{"compound": "Si4C", "space_group": "I-4m2, #119", "system": "Sb replacing Si (site 5 of 5), 12.5% Sb", "method": "LDA", "electronic density of states near the Fermi level (within about 0.4 eV) [states/eV per atom]": 0.213}
{"compound": "ScSi2NbO8", "space_group": "I-4m2", "system": "Ta substituting for Nb, 1 in 4", "method": "PET-OMat-S (machine-learned potential)", "substitution energy [eV]": -1.18}
{"compound": "V3S4", "space_group": "P63/m, #176", "system": "(0001) face, 8.0 Å film", "method": "PET-OMat-S (machine-learned potential)", "surface energy σ [J m-2]": 0.83}
{"compound": "AlScO3", "space_group": "R32, #155", "system": "Ga replacing Al, 1 in 8", "method": "LDA", "remark": "doubtful: it includes the strain energy of another functional's geometry", "substitution energy [eV]": 3.02}
{"compound": "Hf6O", "space_group": "P-31c, #163", "method": "SevenNet-0 (machine-learned potential)", "K0 [GPa]": 87}
{"compound": "FePd", "space_group": "R-3m", "system": "(11-20) surface, 9.3 Å film", "method": "PBEsol", "workfunction [eV]": 4.47}
{"compound": "2H-SiC", "space_group": "P63mc", "system": "(10-10) surface, 10.7 Å film, hydrogen-capped", "method": "PBE+rVV10L", "calculated VBM–CBM gap [eV]": 2.71, "measured": "bulk SiC (2H, P63mc): band gap 3.2 eV"}
{"compound": "MoSTe", "space_group": "P-3m1, #164", "system": "Sb replacing Te, 1 in 8", "method": "PBE", "remark": "doubtful: it includes the strain energy of another functional's geometry", "substitution energy [eV]": 0.74}
{"compound": "Al3P2As", "space_group": "I-4m2", "system": "(100) surface, 7.9 Å film", "method": "r²SCAN+D3(BJ)", "remark": "doubtful: it includes the strain energy of another functional's geometry", "surface energy σ [J m-2]": 1.10}
{"compound": "ordered PtGe0.5Si0.5", "space_group": "P21/m, #11", "system": "(010) face, 3.7 Å film", "method": "PBE", "electronic density of states near the Fermi level (within about 0.2 eV) [states/eV per atom]": 0.615}
{"compound": "arsenopyrite FeAsS", "system": "(010) face, 14.0 Å film", "method": "PBE", "remark": "doubtful: it includes the strain energy of another functional's geometry", "surface energy σ [J m-2]": 1.17}
{"compound": "Co", "space_group": "Fm-3m", "system": "(111) surface, 14.2 Å film", "method": "PBE", "surface energy σ [J m-2]": 2.13, "measured": "Co (Fm-3m): mean surface energy 1.95 J/m² (solid-vapour, near melting point)"}
{"compound": "Sn3S2Se4", "space_group": "C2/m, #12", "system": "2D slab, 1 layer", "method": "PBE+D3(BJ)", "calculated Eg (direct) [eV]": 0.806}
{"compound": "ordered Sn0.125Si0.875C", "space_group": "Cm, #8", "system": "Bi replacing Si (site 4 of 7), 14.3% Bi", "method": "PBE", "lattice parameter along the a axis [Å]": 22.15, "b lattice parameter [Å]": 3.223, "cell parameter along the c axis [Å]": 5.651, "avg. dopant–NN distance (4 neighbors) [Å]": 2.274, "atomic volume change ΔΩ/Ω0 [%]": 9.174}
{"compound": "ordered InSe0.5S0.5", "space_group": "R3m, #160", "system": "2D slab, 3 layers", "method": "PBE+D3(BJ)", "conduction-band effective mass [m_e]": 0.17}
{"compound": "In6P3As2Sb", "space_group": "P3m1, #156", "system": "Te replacing As (site 2 of 2), 1 in 6", "method": "PBEsol", "lattice parameter along the a axis [Å]": 4.319, "cell parameter along the c axis [Å]": 20.92, "avg. dopant–NN distance (4 neighbors) [Å]": 2.870, "atomic volume change ΔΩ/Ω0 [%]": 2.016}